Computed values

Formula, Space group, Case, Theory, Remark, Result
overlayer of Al2O3 on (001)-oriented InP terminated by indium atoms, -, O atom (bonded to 2 Al at 1.80 to 1.81 Å and 1 In at 2.25 Å; 2.3 Å from the defect's centre; 1.1 Å into the amorphous Al2O3 from the interface) at an In dangling bond (backed by two P and one O) (charge +1; 0.6 Å into the InP from the interface) in a stack, r²SCAN ΔSCF on HSE06 geometries, atoms' shifts narrowly missed their lab check; one small model of the interface; the defect has rebonded away from its first site, O 1s core-level shift relative to the same atom in the defect-free structure 0.59 eV
m-hafnium dioxide, -, "Al–W complex (AlHf–WHf), charge 0, spin 1/2, about C1 symmetry, nucleus: O with 1 W at 2.16 Å, 2 Hf at 2.16 to 2.37 Å, 1 Al at 2.18 Å and 1 O at 2.47 Å, 2.16 Å from the atom with the most spin", HSE06, -, isotropic hyperfine interaction with the oxygen-17 nucleus 0.55 MHz; anisotropic ¹⁷O hyperfine coupling constant b (A∥ = a + 2b) -3.97 MHz; ¹⁷O quadrupole coupling constant 2.22 MHz; asymmetry parameter η 0.86; Voronoi atomic spin population ρ 0.022 electrons; site-projected net spin of p character (PAW sphere) 0.004 electrons
bare Mo(110) surface, -, "band of the C-C stretch of C bonded to three C and Ru (mixed with the antisymmetric deformation of CH3 bonded to C; one mode per cell) at the reacting site after the step Ru(dmbd)(CO)3 → Ru(dmbd)(CO)2* + CO* (dmbd = 2,3-dimethylbutadiene), slab model with a cell area of 1.1 nm²", rev-vdW-DF2, such values missed their lab check in r2SCAN+rVV10; the product may have lower forms, harmonic frequency ω 1385 cm^-1
the aqueous cleavage of the Si-N bond of Si(CH3)2(NH2)-NHSiH3 (a cluster model of SiCN) by H3PO4 with H3O⁺, -, "3 further explicit waters, etchant at 1 mol/L, its parts already together, associative path", PBE0-D3(BJ)/SMD//B3LYP-D4, this method missed its lab check; the change with temperature is unreliable; the vibrations don't confirm a saddle; ωB97M-V's Si-N barriers are far below those from measured etch rates, log10 of the per-bond transition state theory rate in s⁻¹ at 80 °C with 1 M preformed etchant complex 8.8; log10 of the per-bond transition state theory rate in s⁻¹ at 160 °C with 1 M preformed etchant complex 9.6
bulk NiO, Fm-3m, etch reaction NiO(s) + 2 HCl(g) + 2 CO(g) → NiCl2(CO)2(g) + H2O(g), r²SCAN+rVV10, -, overall reaction energy per removed atom -0.93 eV
the reaction Co(acac)2* → Co(CH3C(O)CHC(CH2)O)(acac)* + H* on Co/Si-terminated CoSi(100) precovered with 1.9 acac per nm², -, "1.56 nm² cell, acac: acetylacetonate", optB88-vdW//rev-vdW-DF2, the same calculation in rev-vdW-DF2 missed its lab check on clean surfaces' barriers; any barrier to entering the layer is left out, apparent activation energy relative to the gas-phase reactant -0.14 eV
Mo on the Al site at the Σ11 (113)[1-10] symmetric tilt grain boundary in L1_2 Al3Sc, -, "substitutional at the most open Al site, one solute per 1.11 nm²", r²SCAN, not checked against measurements, impurity segregation energy with respect to a substitutional lattice site in bulk Al3Sc (negative if bound) -0.15 eV
Cl at the asymmetric 52.2° grain boundary (3 -4 0)/(2 -11 10) (Σ75) in fcc Ir, -, "putative ground state, 3.61 solutes/nm²", PBEsol + spin-orbit coupling + Landauer transport, the same calculation in r2SCAN missed its lab check on pure metals' clean boundaries; the solute changed the boundary's structure; a lower structure may exist, "solute contribution to the specific grain boundary resistance 0.151 fΩ m²; AR 0.762 fΩ m²; average electron reflection coefficient, incident from the (3 -4 0) grain 59.8 %; average electron reflection coefficient, incident from the (2 -11 10) grain 59.3 %; Landauer–Büttiker conductance per unit area 0.7817 ×10¹⁵ S/m²"
the gas-phase protolysis TaH3Cp2 + HCl → TaH3CpCl + CpH, -, -, PBE0-D3(BJ)//ωB97X-D3(BJ), the same calculation in ωB97M-V missed its lab check on activation energies, activation enthalpy at 298 K relative to the separated reactants on the singlet surface 155.3 kJ/mol
α-Al2O3, R-3c, "Ca on Al's site next to Zn on Al's site, charge -1, spin 1/2, about C1 symmetry, nucleus: Al with 6 O at 1.82 to 1.97 Å, 1.97 Å from the atom with the most spin", r²SCAN on HSE06 geometries, the isotropic part lacks core polarization, isotropic hyperfine parameter a for ²⁷Al -13.9 MHz; b(²⁷Al) = (A∥ − A_iso)/2 0.58 MHz
w-aluminium nitride, -, "Si–N complex (Si_Al–N_i), charge +1, spin 1/2, about Cs symmetry, nucleus: Al with 4 N at 1.87 to 1.89 Å, 4.21 Å from the atom with the most spin, mean of 2 alike", HSE06, "the sign means little, as η is near 1", aluminum-27 nuclear quadrupole coupling eQV_zz/h 1.03 MHz; asymmetry parameter η 0.93
zircon-type hafnium orthosilicate, -, "Si–Si complex (SiHf–SiHf), charge +3, spin 3/2, about C1 symmetry, nucleus: Hf with 8 O at 2.04 to 2.33 Å, 4.05 Å from the atom with the most spin", DD-PBE0 on HSE06 geometries, the isotropic part lacks core polarization, A_iso(¹⁷⁷Hf) -9.47 MHz; ¹⁷⁷Hf anisotropic hyperfine parameter b (A∥ = a + 2b) -0.24 MHz
T-phase (P4mm) PbZr0.5Ti0.5O3 (001) layer between two grounded V (001) contacts, -, "16 cation planes thick, ending in (Zr,Ti)O2 below and PbO above, ordered alloy, bcc V strained to fit the film, single domain", RPBE on r²SCAN+rVV10 geometries, "not checked against measurements; the electrode is strained by up to 5.3%; a band edge is near the Fermi level in r2SCAN+rVV10, so carriers may spill into the film; an interface reacted; carriers spilled into the film in r2SCAN+rVV10, so barriers and fields reflect a pinned band edge, not the interface; such voltages were far off in lab checks, mostly with the wrong sign", (φn^top − φn^bottom)/e at zero displacement field 0.95 V
gas-phase abstraction pathway from RhH(CO)4 + NH2 to Rh(CO)4 + NH3, -, -, ωB97X-D3(BJ), -, "Δ‡S at 298 K and 1 bar (doublet PES, referenced to separated reactants) -119.7 J/(mol K); ΔE_ZPE (doublet TS minus separated reactants) 4.5 kJ/mol"
decomposition of WOCl4* to WOCl3* + Cl* over silicon-terminated tetragonal WSi2(112) with preadsorbed oxygen (12.1 atoms/nm²), -, periodic surface cell of 1.24 square nanometres, rev-vdW-DF2, "this method missed its lab check on clean surfaces' barriers; the surface itself rearranges; the layer rearranges into a higher form than its reference, and a lower one may exist; an adsorbed state may be short-lived; the barrier may be far too high, as the path may not begin at the reactant's lowest pose; may include a further rebuilding of the surface; a lower path, on which other bonds change too, may exist", transition-state energy relative to the separately adsorbed products 0.91 eV
4H-carborundum, -, "P–Ti complex (PSi–TiSi), 4H polytype, charge +1, C1 symmetry, atom: the defect's P, with 4 C as neighbours", RPBE at r²SCAN's lattice, -, Einstein wavenumber ν̃_E in the stiffest direction with the remaining atoms held fixed 525 cm^-1